{"formula": "TaVSn2S6TeSe", "sg": "P3m1", "xc": "LDA", "density of electronic states g(E) within roughly 0.4 eV on either side of the Fermi level [states/eV per atom]": 0.416, "spin polarization around the Fermi energy [%]": 33.78, "largest local spin magnetic moment μ_spin [μB]": 1.125}
{"formula": "ordered Cd0.5Zn0.5Cl2", "sg": "C2/m", "xc": "PBE+D3(BJ)", "remark": "doubtful", "orientationally averaged effective hole mass (harmonic average) [mₑ]": 1.950}
{"formula": "Pd4Se", "sg": "P-421c", "case": "(001) surface, 5.6 Å film", "xc": "PBEsol", "workfunction [eV]": 4.95}
{"formula": "ordered Hf0.5Ti0.5S2", "sg": "Pc", "case": "(010)-oriented surface, 18.6-Å-thick slab", "xc": "MACE-MPA-0 (machine-learned potential)", "surface energy [J m⁻²]": 0.88}
{"formula": "LiAlO2", "sg": "P4_12_12", "case": "(001)-oriented surface, 9.4-Å-thick slab", "xc": "LDA", "electron affinity [eV]": 2.83}
{"formula": "ordered Ta0.5Nb0.5WS2Se2", "sg": "P-6m2", "xc": "LDA", "remark": "doubtful: it includes the strain energy of another functional's geometry", "mixing energy relative to NbWS2Se2 and TaWS2Se2 in the P-6m2 structure [meV per atom]": -0.056}
{"formula": "ZrO2", "sg": "Pca21", "case": "(010) surface, 5.1 Å film", "xc": "HSE06@PBE", "ionization potential (IP) [eV]": 8.39}
{"formula": "TiW2", "sg": "Fmmm", "case": "(100)-oriented surface, 6.3-Å-thick slab", "xc": "r2SCAN+rVV10", "theoretical bandgap energy [eV]": 0.00}
{"formula": "D022 VPt3", "sg": "I4/mmm", "case": "(100)-oriented surface, 7.7-Å-thick slab", "xc": "PBEsol", "magnetic moment per atom [μB/atom]": 0.19}
{"formula": "rock-salt SrTe", "sg": "Fm-3m", "case": "(110) surface, 9.4 Å film", "xc": "PBEsol", "mean NN distance [Å]": 3.208, "geometric slab thickness excluding atomic radii [Å]": 7.180, "shortest interatomic distance [Å]": 3.179}
{"formula": "HfRe2", "sg": "P6_3/mmc", "case": "(10-10)-oriented surface, 13.6-Å-thick slab", "xc": "r2SCAN", "remark": "doubtful: it includes the strain energy of another functional's geometry", "surface energy [J m⁻²]": 3.01}
{"formula": "ordered Ba2Hf0.5Zr0.5Si2O8", "sg": "P4", "xc": "LDA", "conduction-band effective mass [mₑ]": 0.50}